Compound  Space group  Case  Theory  Result
tetragonal La₈Ge₅As  I-4, #82  V_Ge× (site 1 of 2), 28 atoms/cell  PBEsol  DOS within ~0.4 eV of EF 0.816 states/eV per atom
tetragonal Hf₂RhAu₃  P4mm, #99  Sc_Hf (next to 6 Au and 4 Rh), sublattice concentration 1/8  r2SCAN+rVV10  DOS within ~0.4 eV of EF 0.403 states/eV per atom
tetragonal In₁₂GaSn₃  P4/mmm, #123  Gaᵢ×, 32 atoms/cell  r2SCAN  DOS within ~0.4 eV of EF 0.473 states/eV per atom
monoclinic Sc₄CNSeS  P2/m, #10  -  MGGAC  DOS within ~0.4 eV of EF 0.265 states/eV per atom
trigonal TaWSSe₃  P3m1, #156  -  r2SCAN+rVV10  DOS within ~0.4 eV of EF 0.340 states/eV per atom
tetragonal V₂Al₃  P4/m, #83  Ge_Al (next to 6 Al and 6 V), sublattice concentration 1/18  PBEsol  DOS within ~0.4 eV of EF 0.727 states/eV per atom
trigonal Zr₃MoAl₂N₂  P3m1, #156  -  SOGGA11  DOS within ~0.4 eV of EF 0.461 states/eV per atom
orthorhombic MoW₂Ni₃P₃  Amm2, #38  -  BEEF-vdW  DOS within ~0.4 eV of EF 0.638 states/eV per atom; WNiP–MoNiP mixing energy (P-62m endmembers as reference) -2.539 meV per atom